First-principles data

Mg₃NiO₄ in #166 | r2SCAN+U+rVV10 (remark: the magnetic order is undecided) | magnetic moment 0.25 μB per atom
HfSe in #129 | r2SCAN+D4 | magnetic moment 0.00 μB per atom
CaIr₂P₂ in #139 | r²SCAN | magnetic moment 0.00 μB per atom
Ca₂CuOsO₆ in #2 | r2SCAN+U (remark: the magnetic order is undecided) | magnetic moment 0.10 μB per atom